At the PET-OMat-S (machine-learned potential) level, hexagonal Ag2V3S6Te in P-62m (-2.4% uniaxial strain along [1-100]) shows a ΔE vs. the undeformed cell of 3.930 meV/atom and a longitudinal stress in uniaxial tension (+) or compression (−) of -2.923 GPa.
According to MS2, trigonal silver zinc tin hydride Ag2ZnSnH8 in P3m1 has an electronic DOS in a window of about ±0.4 eV centered on the Fermi energy of 0.104 states/eV per atom.
At the PBEsol level, Mg3SeTe2 in P-3m1 shows a hole conductivity effective mass (directional harmonic mean) of 0.313 m0, a GH of 35.51 GPa, an E_VRH of 87.51 GPa, an elastic tensor component C11 of 100.5 GPa and an elastic tensor component C12 of 30.77 GPa.
According to PBE, tetragonal tungsten titanium oxide WTiO4 in I-4m2 (-1% biaxial strain in the (001) plane) has an electronic DOS in a window of about ±0.2 eV centered on the Fermi energy of 0.311 states/eV per atom, a ΔE vs. the undeformed cell of 4.812 meV/atom and an average in-plane normal stress (+ tensile, − compressive) of -7.154 GPa.
At the GW (G0W0@PBE) level, hexagonal hafnium carbide (HfC) in P63mc shows a calculated direct gap Eg,dir of 1.154 eV.
According to rSCAN, rhombohedral magnesium silicon arsenide (MgSiAs2) in R-3m (+1% biaxial strain in the (0001) plane) has an electronic DOS in a window of about ±0.2 eV centered on the Fermi energy of 0.401 states/eV per atom, a Fermi velocity averaged over the Fermi surface of 6.083 10⁵ m/s, a ΔE vs. the undeformed cell of 2.142 meV/atom and an average in-plane normal stress (+ tensile, − compressive) of 1.712 GPa.
According to PBEsol, cubic antiperovskite Sr3SnO has a compression modulus of 49 GPa.
According to PBE, orthorhombic TaOS in Cmmm (at 4 GPa) has a lattice parameter a of 6.735 Å, a unit-cell parameter b of 8.524 Å, a c-axis lattice parameter of 3.190 Å, a theoretical density of 8.304 g/cm³, a mean NN distance of 2.178 Å and a distance from tantalum to the closest atom in its first coordination shell of 2.046 Å.
At the HSE06@PBE level, monoclinic Ge2BiSbTeSe4 in Cm (-1.2% biaxial strain in the (100) plane) shows a calculated direct gap Eg,dir of 0.458 eV.
According to LDA, rock-salt indium monotelluride (-1% biaxial strain in the (001) plane) has an electronic DOS in a window of about ±0.2 eV centered on the Fermi energy of 0.418 states/eV per atom, a ΔE vs. the undeformed cell of 2.489 meV/atom and an average in-plane normal stress (+ tensile, − compressive) of -1.221 GPa.
According to GLLB-SC, rhombohedral Ge2SiN4 in R3m (+4.5% biaxial strain in the (11-20) plane) has an average electron effective mass of 0.26 m0.
According to PET-OMat-S (machine-learned potential), orthorhombic manganese platinum telluride MnPtTe2 in Imm2 (+1.2% biaxial strain in the (001) plane) has a ΔE vs. the undeformed cell of 1.610 meV/atom and an average in-plane normal stress (+ tensile, − compressive) of 0.957 GPa.
According to PBE+U, orthorhombic intermetallic Eu2Rh4Pt3In16 in Cmmm has an average volume per atom of 22.6 A^3/atom.
At the PET-MAD-S 1.6 (machine-learned potential) level, orthorhombic potassium tin arsenide K2SnAs2 in Ibam shows an average volume per atom of 34.1 A^3/atom.
At the PBE level, monoclinic intermetallic Fe2PtNi in C2/m shows a total magnetic moment per atom of 1.62 Bohr magnetons per atom.
At the PBEsol level, orthorhombic barium silver titanium selenide BaAg2TiSe4 in I222 (-3% biaxial strain in the (010) plane) shows an average volume per atom of 25.4 A^3/atom.
At the SevenNet-l3i5 (machine-learned potential) level, cubic chromium(II,III) oxide (Cr3O4) in Fd-3m (at 8 GPa) shows an average volume per atom of 10.8 A^3/atom.
At the vdW-DF-cx level, SbGaSe2Te in Cm (-0.5% biaxial strain in the (100) plane) shows a calculated E_gap of 0.00 eV.
At the PET-OMat-S (machine-learned potential) level, WMo2N3 in P-6m2 shows a lowest optical-branch frequency at the BZ center (negative for an imaginary mode) of 80.27 1/cm.
According to HSE06@PBE, rhombohedral hafnium tin oxide HfSnO4 in R-3m (at 2.5 GPa) has a calculated E_gap of 3.92 eV.
According to PET-OMAD-S (machine-learned potential), rhombohedral Mg3Zn4S2Se5 in R3m has a lowest optical-branch frequency at the BZ center (negative for an imaginary mode) of 27.03 1/cm.
At the LDA level, rhombohedral zirconium aluminum niobium nitride ZrAl4Nb3N8 in R3m (at 10 GPa) shows a lattice parameter a of 2.882 Å, a c-axis lattice parameter of 60.77 Å, a theoretical density of 6.725 g/cm³, a mean NN distance of 2.047 Å and an avg. NN distance at the Al site (6 neighbors) of 1.999 Å.
According to PBE, orthorhombic rhenium boride Re3B in Cmcm (+2% uniaxial strain along [010]) has an electronic DOS in a window of about ±0.2 eV centered on the Fermi energy of 0.555 states/eV per atom, a ΔE vs. the undeformed cell of 5.903 meV/atom and a longitudinal stress in uniaxial tension (+) or compression (−) of 7.562 GPa.
According to LDA (VWN), orthorhombic intermetallic Fe2PtPd in Cmmm (at 8 GPa) has an electronic DOS in a window of about ±0.2 eV centered on the Fermi energy of 0.666 states/eV per atom, a Fermi velocity averaged over the Fermi surface of 4.196 10⁵ m/s, a spin polarization near the Fermi level of -35.92 % and a maximum atom-resolved spin moment of 2.776 μB.